First-principles data

[r2SCAN+rVV10] BaCN2 [I4/mcm]: D_calc = 4.59 g/cm³, energy above the lowest-energy combination of other phases = -435 meV atom⁻¹, crystal binding energy relative to isolated atoms = 5.87 eV/atom [experiment: BaCN2 (orthorhombic, Pn21a or Pnma): density 3.11 g/cm³ (single crystal, X-ray density, X-ray diffraction)]
[r²SCAN] orthorhombic Cs2MgBrCl3 [Pnma, No. 62]: D_calc = 3.14 g/cm³, energy above the lowest-energy combination of other phases = 25 meV atom⁻¹, crystal binding energy relative to isolated atoms = 3.37 eV/atom
[r2SCAN+rVV10] triclinic BaGa2SiS6 [P1, No. 1]: D_calc = 3.64 g/cm³, crystal binding energy relative to isolated atoms = 4.40 eV/atom [experiment: BaGa2SiS6 (trigonal, R3): density 3.622 g/cm³ (calculated from lattice parameters, X-ray)]
[r²SCAN] monoclinic Cs2Cr3S4 [Cm, No. 8]: D_calc = 3.71 g/cm³, energy above the lowest-energy combination of other phases = -20 meV atom⁻¹, crystal binding energy relative to isolated atoms = 3.74 eV/atom